Simulation summary

When Ag6AlIn5O12 (P-31m) is calculated with PBE (remark: doubtful: it includes the strain energy of another functional's geometry), the alloy formation enthalpy from the P63/mmc parent compounds AgInO2 and AgAlO2 is 22.48 meV/atom.